Simulation summary

crystal & space group & method & result \\
\hline
Na$_3$YU$_2$Te$_6$ & C2/m, no. 12 & r2SCAN+rVV10 & nearest neighbours (Y–Te) 3.10 Å; nearest neighbours (U–Te) 3.17 Å; nearest neighbours (Na–Te) 3.20 Å \\
MgFeF$_4$ & P$\bar{1}$, no. 2 & r2SCAN+U & nearest neighbours (Mg–F) 1.90 Å; nearest neighbours (Fe–F) 1.93 Å \\